First-principles data

Nb9O21(PO4) (I-4), (120) surface, ending in O over O, O, O and O, from the bulk band edges by r²SCAN → electron affinity 5.84 eV
(31-1)-oriented Mn₃Ni₂O₈ surface (C2/m), terminated by O over MnO₂, from the bulk band edges by HSE → electron affinity 4.67 eV
(001)-oriented Nb₂Ni₄O₉ surface (Pbcn), terminated by half a layer of Ni over O, O, O, Nb, Ni, 3 O, Ni, Nb, O, O, O and 2 Ni, from the bulk band edges by HSE → electron affinity 1.60 eV
(120)-oriented B₂S₄Sr surface (P2₁/c), terminated by 2 S over SrS, from the bulk band edges by r²SCAN → electron affinity 2.49 eV
(01-12)-oriented Cd₂HgO₃ surface (R-3m), terminated by Cd over O, from the bulk band edges by r²SCAN → electron affinity 4.48 eV
steedeite (BH₂Mn₂NaO₁₁Si₃), (001) surface, terminated by H (out of NaH) over O, B, O, HO, O, O, Na (out of NaH), Si, Si and O, from the bulk band edges by r2SCAN+U → electron affinity 2.99 eV
(10-11)-oriented Ba₄O₁₂Ru₃Ti surface (R-3m), terminated by Ba over O, from the bulk band edges by HSE → electron affinity 2.52 eV
(010)-oriented α-Cu₃O₈V₂ surface, terminated by half a layer of Cu over O, from the bulk band edges by HSE → electron affinity 4.69 eV
BaNdSn2S6 (Pmc21), (010) surface, ending in S over S and Ba, from the bulk band edges by HSE (remark: 4f levels left out) → electron affinity 4.87 eV
Ni4TiGeO8 (F-43m), (100) surface, ending in half a plane of Ni2O4 over Ge, from the bulk band edges by HSE → electron affinity 3.93 eV
(111)-oriented GeNi₃S₄ surface (C2), terminated by 2 Ni over Ge, from the bulk band edges by r²SCAN → electron affinity 4.61 eV
(010)-oriented AgAuF₅ surface (P-1), terminated by half a layer of Au over F, from the bulk band edges by HSE → electron affinity 7.11 eV
(101)-oriented T-CuLa₂O₄ surface (I4/mmm), terminated by CuO over O, from the bulk band edges by HSE → electron affinity 2.30 eV
(101)-oriented C₈N₈Ni₂W surface (I4/mcm), terminated by C over C (out of CN), N (out of CN) and N, from the bulk band edges by HSE → electron affinity 2.63 eV
(111)-oriented O₄ScW surface (Cmmm), terminated by 2 O over ScW, from the bulk band edges by HSE → electron affinity 3.69 eV
(001)-oriented HO₈P₂RbZn₂ surface (P-1), terminated by H over O and PO, from the bulk band edges by HSE → electron affinity 1.19 eV
(210)-oriented BaO₄Sr₃ surface (Pm-3m), terminated by BaO (out of BaSrO₂) over Sr₂O₂, from the bulk band edges by HSE → electron affinity -0.47 eV
(100)-oriented F₅KLiY surface (P2₁/c), terminated by KF over F, from the bulk band edges by HSE → electron affinity -0.23 eV
ZnTa2O6 (Pbcn), (131) surface, ending in 2 O over O and 2 O, from the bulk band edges by HSE → electron affinity 3.82 eV
(211)-oriented c-O₂Zr surface, terminated by half a layer of O2Zr over O2Zr, from the bulk band edges by r²SCAN → electron affinity 2.76 eV [observed: O2Zr (phase not stated): electron affinity 2.5 eV]
Ag2PbO2 (C2/c), (20-1) surface, ending in half a plane of PbO2 over 2 Ag, PbO2 and 2 Ag, from the bulk band edges by r²SCAN → electron affinity 4.24 eV
(110)-oriented MgNb₂O₄ surface (Pbcm), terminated by Nb₂O over 3 O, from the bulk band edges by HSE → electron affinity 2.08 eV
NaInGe2O6 (C2/c), (110) surface, ending in O over InO, from the bulk band edges by r²SCAN → electron affinity 4.39 eV
SrTi2O5 (Cmcm), (001) surface, ending in half a plane of SrO over O, from the bulk band edges by HSE → electron affinity 1.78 eV